| Formula | Space group | Functional | Heat of formation [eV atom⁻¹] |
|---|---|---|---|
| Al₂Ni₄ZrSc | P6̄m2, no. 187 | PBEsol | -0.6 |
| Cd₂Mg₂S₃Te | R3m, no. 160 | r²SCAN | -1.1 |
| HfNb7C6Si2 | P3m1 | PBEsol | -0.7 |
| TlFrCl₃ | Fm3̄m, no. 225 | PBEsol | -1.3 |